Computed values

single Fe atom adsorbed on Cu(100) by r2SCAN+rVV10 -> minimum adatom–Cu distance at the TS of the lowest-barrier hop 2.33 Å, saddle-point height over the outermost atom of the clean surface, lowest-energy hopping path 1.84 Å, Bader charge at the saddle point of the lowest-barrier hop 0.31 e, absolute Hirshfeld spin moment of the adatom at the saddle point of the easiest hop 3.48 Bohr magnetons